First-principles data

- bcc molybdenum with its (110) face coated by a thin layer of melt-quenched Si3N4, 50×10¹⁴ atoms/cm² in the layer, 2-sample average, 112 Å² lateral cell: DFT (r2SCAN) (remark: a learned potential made the layer) mean Mo-N bond length between added atoms and the substrate 2.14 Å, mean Mo-Si bond length between added atoms and the substrate 2.83 Å